GaSm3O6 [Cmc21, #36] | r²SCAN shifted to the HSE06 gap | refractive index at long wavelengths: 1.94 | electronic permittivity: 3.75 | refractive index at 589 nm: 1.97 | birefringence at long wavelengths: 0.026 | birefringence at 589 nm: 0.027 | Abbe number: 44
NaTaVO5 [C2/c] | r²SCAN+U shifted to the HSE06 gap | refractive index at long wavelengths: 2.06 | electronic permittivity: 4.23 | refractive index at 589 nm: 2.18 | birefringence at long wavelengths: 0.097 | birefringence at 589 nm: 0.137 | onset of direct absorption at 1 per μm: 2.43 eV
TcNaCsCl6 [P-31c, #163] | r²SCAN+rVV10 shifted to the HSE06 gap | refractive index at long wavelengths: 1.73 | electronic permittivity: 3.00 | refractive index at 589 nm: 1.78 | birefringence at long wavelengths: 0.003 | birefringence at 589 nm: 0.003 | Abbe number: 19
TiGeSe6 [C2/m, #12] | r²SCAN+rVV10 shifted to the HSE06 gap | refractive index at long wavelengths: 3.84 | electronic permittivity: 14.8 | refractive index at 589 nm: 4.29 | birefringence at long wavelengths: 1.266 | birefringence at 589 nm: 1.322 | onset of direct absorption at 1 per μm: 1.03 eV
cubic perovskite HfBaS3 | r²SCAN+rVV10 shifted to the HSE06 gap | refractive index at long wavelengths: 2.75 | electronic permittivity: 7.56 | refractive index at 589 nm: 3.29 | onset of direct absorption at 1 per μm: 1.89 eV | computed onset above band gap: 0.45 eV | onset of direct absorption at 10 per μm: 2.35 eV
Bi2PtFeZr2 [I-42d, #122] | r²SCAN shifted to the HSE06 gap | refractive index at long wavelengths: 4.27 | electronic permittivity: 18.3 | refractive index at 589 nm: 6.35 | birefringence at long wavelengths: 0.043 | birefringence at 589 nm: 0.621 | onset of direct absorption at 1 per μm: 1.65 eV
C20H28CoNa2O26 [P-1, #2] | r²SCAN+U+rVV10 shifted to the HSE06 gap | refractive index at long wavelengths: 1.68 | electronic permittivity: 2.83 | refractive index at 589 nm: 1.73 | birefringence at long wavelengths: 0.328 | birefringence at 589 nm: 0.366 | Abbe number: 20
IrCrF6 [R-3, #148] | r²SCAN+U shifted to the HSE06 gap | refractive index at long wavelengths: 1.78 | electronic permittivity: 3.18 | refractive index at 589 nm: 1.83 | birefringence at long wavelengths: 0.032 | birefringence at 589 nm: 0.040 | Abbe number: 19